First-principles data

| crystal | symmetry | theory | mean Bader charge (La) [e] | mean Bader charge (Au) [e] | mean Bader charge (Zn) [e] |
|---|---|---|---|---|---|
| orthorhombic LaAu₂Zn | Cmcm | r2SCAN | 1.65 | -0.93 | 0.22 |